Calculated properties

r²SCAN+rVV10 predicts that rhombohedral ordered Cs₀.₅Rb₀.₅Au in R3̄m, #166 has a calculated band gap of 2.22 eV. HSE06 hybrid DFT predicts that rhombohedral SnPbTe₂ in R3̄m, #166 has a calculated band gap of 0.66 eV.